DFT results

Task: estimate the r²SCAN+rVV10 result for Y4SbTe7 [P-4m2].
Answer: real part of the dielectric function at 633 nm 5.7 and imaginary part of the relative permittivity at 633 nm 4.5

Q: What does DFT (r2SCAN) give for Ti$_2$MnFe$_3$ [R$\bar{3}$m]?
A: The unscreened free-carrier plasma energy ħω_p is 3.53 eV, the unscreened plasma energy (minimum over polarisation directions) is 3.33 eV, the lowest bulk plasmon energy is 9.56 eV, the −ε′/ε″ (633 nm) is 0.14, the percentage of solar radiation absorbed by an opaque slab is 39 % and the visible transmittance T$_{vis}$ at a film thickness of 10 nm is 17 %.